Computed values

Formula	Symmetry	System	Functional	Remark	Result
KHf10O2N9	P-3m1	-	r2SCAN	-	V/N 12.0 Å3/atom
Be₃SSe₂	Cmc2₁	-	HSE06	-	calculated Eg^dir 4.22 eV
CuMg₄O₅	P2₁/m	(010) face	r²SCAN+U	-	surface energy σ 1.10 J/m^2
Hf₁₈N₂₂Si₁₁	P-62m	-	r2SCAN	-	net magnetic moment μ 0.00 μ_B/atom
CdBeF4	I41/amd	-	HSE06	-	calculated energy gap 7.39 eV
Au₇In₃Pd₈	Cmmm	(331) face	r2SCAN	on (331), next to Pd	r²SCAN barrier height ΔE‡ for dissociating adsorbed H₂ 0.22 eV; H₂ dissociation TS energy (r2SCAN) -0.05 eV
LiMgO₆SbTi	R3	-	HSE06	-	calculated Eg^dir 4.73 eV
I₂K₂SrTe	Ibam	(010) face, against: InP	r²SCAN+rVV10	from the mean of two faces 0.4 eV apart	semi-local DFT ionization potential (IP) 4.60 eV; CBM depth below vacuum (semi-local functional) 1.49 eV
P₇Pd₁₂Sr₂	P-3	(3-2-11) face	RPBE	-	H adsorption energy (RPBE) -0.38 eV; S adsorption energy (RPBE) -0.68 eV; hydrogen adsorption energy minus sulfur adsorption energy calculated with the RPBE functional 0.29 eV
HfNi4Cd	F-43m	-	r2SCAN	-	K0 186 GPa
AgAlBe₂Te₄	Pmn2₁	-	r²SCAN+rVV10	-	net magnetic moment μ 0.00 μ_B/atom
HfO₁₂Sn₄Zr₃	Pc	substitutional nitrogen impurity at the oxygen site (N(O))	the study of a defect (r²SCAN+rVV10, against HSE06's band edges)	-	defect formation energy at mid-gap under the most favorable growth conditions 1.27 eV
CsHf₄NO₇	P4₂/m	-	r2SCAN	-	elongation of the equilibrium crystal shape 1.65; Wulff shape flatness 1; area fraction of the dominant facet family in the Wulff shape 46 %; weighted surface energy of the Wulff shape 0.93 J/m^2; E_f of a 5 nm nanoparticle -3.169 eV/atom; sphericity of the equilibrium crystal shape 0.89
Mg₃NiO₄	Pm-3m	-	r²SCAN+U+rVV10	-	effective hole mass mh* along the direction of smallest mass 1.64 m_e; hole effective mass in the heaviest direction 1.64 m_e; energy separation between the VBM and the opposite-spin valence band edge 0.00 eV; vertical energy spacing from the valence band edge to the next band below 0.00 eV
BaCaF₂H₄Sr	I4mm	-	r2SCAN	-	K0 45 GPa
AsKMg	P4/nmm	-	HSE06	-	calculated Eg^dir 2.06 eV
CeSbSe	P4/nmm	-	r2SCAN	-	mass per unit volume 6.94 g cm⁻³; crystal binding energy relative to isolated atoms 4.64 eV/atom; D(EF) 0.699 per eV per atom
LiBa4Lu3H6O6	Im-3m	-	r2SCAN	-	ΔEf -2.13 eV/atom
Bi₂CoFe₄	I4/mcm	-	r2SCAN	-	V/N 17.3 Å3/atom
CsZn4Ga5Se12	P1	-	HSE06	-	calculated energy gap 2.53 eV
Pd₃Zn₂₃	Pm	-	RPBE	relaxed again to a volume 9% larger than its try's	H adsorption energy (RPBE) 0.29 eV
AcAs₂Pt₂	Pnma	(010) face	r2SCAN	-	surface energy σ 0.80 J/m^2
K6Li16Au7	Fm-3m	-	r2SCAN	-	V/N 22.1 Å3/atom
As₄Ni₅Te₂	P-3m1	-	r2SCAN	-	calculated energy gap 0.00 eV
Li2MgO2	P42/nmc	-	r2SCAN	-	net magnetic moment μ 0.00 μ_B/atom
AuCTi₂	P-3m1	(0001) face	r2SCAN	on (0001), O next to Au, H to Au and Ti	r²SCAN co-adsorption energy of adjacent H₂O fragments 1.09 eV
KScTe₂	R-3m	element: Sc	r2SCAN	-	avg. screening shift (Sc 2p3/2) 0.79 eV
CsHf4N5	P21/m	-	r²SCAN+rVV10	-	V/N 18.0 Å3/atom
La3Au3Sb4	I-43d	-	r²SCAN+rVV10	-	V/N 26.3 Å3/atom
Al₈C₇Zr	R-3m	-	HSE06	-	calculated Eg^dir 1.16 eV; mass per unit volume 3.50 g cm⁻³; E_hull (compound itself excluded from the hull) 13 meV/atom
C₁₄LiO₉Ta₅Ti₁₆	P1	-	r2SCAN	-	elongation of the equilibrium crystal shape 1.06; Wulff shape flatness 1.23; area fraction of the dominant facet family in the Wulff shape 26 %; weighted surface energy of the Wulff shape 1.51 J/m^2; E_f of a 5 nm nanoparticle -1.573 eV/atom; sphericity of the equilibrium crystal shape 0.83
Cu₆GeIn	P4/mmm	-	r2SCAN	-	ΔEf 0.03 eV/atom